At the r²SCAN+rVV10 level, WMoSe4 [P-6m2] shows a Mo–Se nearest-neighbor distance of 2.53 Å and a W–Se nearest-neighbor distance of 2.53 Å.

At the r²SCAN level, AlSiCN [P3m1, #156] shows a Si–N nearest-neighbor distance of 1.81 Å, a Si–C nearest-neighbor distance of 1.87 Å and an Al–N nearest-neighbor distance of 1.90 Å.

According to r²SCAN+rVV10, Ag2IF·H2O [P21, #4] has an O–H nearest-neighbor distance of 0.99 Å, a H–F nearest-neighbor distance of 1.53 Å, an Ag–O nearest-neighbor distance of 2.30 Å, an Ag–F nearest-neighbor distance of 2.34 Å and an Ag–I nearest-neighbor distance of 2.77 Å.

According to r²SCAN, La(SeO4)F [C2/m, #12] has a Se–O nearest-neighbor distance of 1.62 Å and a La–F nearest-neighbor distance of 2.32 Å.

At the r²SCAN level, Ta4CN [C2/m] shows a Ta–C nearest-neighbor distance of 2.17 Å and a Ta–N nearest-neighbor distance of 2.17 Å.

According to r²SCAN+U, Ag6NiF12 [R-3, #148] has a Ni–F nearest-neighbor distance of 1.98 Å and an Ag–F nearest-neighbor distance of 2.17 Å.

According to r²SCAN, SrZn3(CO3)4 [R32, #155] has a C–O nearest-neighbor distance of 1.28 Å, a Zn–O nearest-neighbor distance of 2.03 Å and a Sr–O nearest-neighbor distance of 2.47 Å.

According to r²SCAN, LaFeN2 [P3121, #152] has a Fe–N nearest-neighbor distance of 1.88 Å and a La–N nearest-neighbor distance of 2.51 Å.

At the r²SCAN+rVV10 level, WTeSe [C2/m, #12] shows a W–Se nearest-neighbor distance of 2.51 Å and a W–Te nearest-neighbor distance of 2.83 Å.

According to r²SCAN, K2NaRhF6 [Fm-3m] has a Rh–F nearest-neighbor distance of 1.98 Å, a Na–F nearest-neighbor distance of 2.19 Å and a K–F nearest-neighbor distance of 2.95 Å.

At the r²SCAN+rVV10 level, 3R-TaS2 [R3m] shows a Ta–S nearest-neighbor distance of 2.47 Å.

At the r²SCAN+U level, La2NiAlO6 [C2/m, #12] shows an Al–O nearest-neighbor distance of 1.86 Å, a Ni–O nearest-neighbor distance of 1.90 Å and a La–O nearest-neighbor distance of 2.41 Å.

At the r²SCAN level, V3B4 [Immm, #71] shows a shortest B–B distance of 1.72 Å and a V–B nearest-neighbor distance of 2.20 Å.

At the r²SCAN level, YScO2Se [P21/m, #11] shows a Sc–O nearest-neighbor distance of 2.04 Å, an Y–O nearest-neighbor distance of 2.23 Å and a Sc–Se nearest-neighbor distance of 2.73 Å.

According to r²SCAN, La3BiSn4O14 [R-3m, #166] has a Sn–O nearest-neighbor distance of 2.07 Å, a Bi–O nearest-neighbor distance of 2.29 Å and a La–O nearest-neighbor distance of 2.33 Å.

At the r²SCAN+rVV10 level, SnBr2 [Pnma, #62] shows a Sn–Br nearest-neighbor distance of 2.78 Å.

According to r²SCAN, WC-type MoN [P-6m2] has a Mo–N nearest-neighbor distance of 2.18 Å.

At the r²SCAN+U+rVV10 level, TlWBr6 [C2/c, #15] shows a W–Br nearest-neighbor distance of 2.46 Å and a Tl–Br nearest-neighbor distance of 3.32 Å.

According to r²SCAN, Rb3In(IO3)6 [P-1] has an I–O nearest-neighbor distance of 1.80 Å, an In–O nearest-neighbor distance of 2.13 Å and a Rb–O nearest-neighbor distance of 2.79 Å.

According to r²SCAN, HfNF [P21/c, #14] has a Hf–N nearest-neighbor distance of 2.09 Å and a Hf–F nearest-neighbor distance of 2.17 Å.

At the r²SCAN+U level, KTi2F7 [P2/m, #10] shows a Ti–F nearest-neighbor distance of 1.99 Å and a K–F nearest-neighbor distance of 2.76 Å.

According to r²SCAN, TaRhP [Pnma, #62] has a Rh–P nearest-neighbor distance of 2.34 Å and a Ta–P nearest-neighbor distance of 2.57 Å.

According to r²SCAN, BaAsF5 [Pbcm, #57] has an As–F nearest-neighbor distance of 1.80 Å and a Ba–F nearest-neighbor distance of 2.66 Å.

At the r²SCAN level, ZrGeO4 [I41/amd] shows a Ge–O nearest-neighbor distance of 1.74 Å and a Zr–O nearest-neighbor distance of 2.13 Å.